First-principles data

ScCo₃B (Pm-3m) | HSE06 | magnetic moment: 0.99 μB per atom
Cu2Hg2Sc2TeS5 (P1) | BEEF-vdW | computed smallest direct gap: 0.748 eV
MgScTa (I4mm) | HSEsol | volume: 20.5 Å³ per atom
Li₂BaSrSb₂ (P-3m1), lattice fixed to that of Li₂BaCaSb₂ | SCAN | computed smallest direct gap: 1.043 eV
RbNaTeBr4Cl2 (C2) | HLE16 (remark: doubtful) | electron effective mass: 3.63 electron masses
NaAgF₂ (P2₁/m) | PET-MAD-S 1.6 (machine-learned potential) | shear modulus (Hill average): 19.30 GPa | Young's modulus (Hill average): 52.55 GPa | Poisson's ratio (Hill average): 0.361 | longitudinal speed of sound in a polycrystal: 4.110 km/s | transverse speed of sound in a polycrystal: 1.914 km/s | elastic Debye temperature: 270.8 K
MgTiPdIn (F-43m) | PET-MAD-S 1.6 (machine-learned potential) | shear modulus (Hill average): 18.97 GPa | Young's modulus (Hill average): 53.34 GPa | elastic constant C11: 109.1 GPa | elastic constant C12: 87.01 GPa | elastic constant C44: 27.29 GPa | Poisson's ratio (Hill average): 0.406
Mg₂ScPd₃ (P4/mmm), uniaxially strained by +3% along [110] | r²SCAN | mean transverse strain: -1.039 %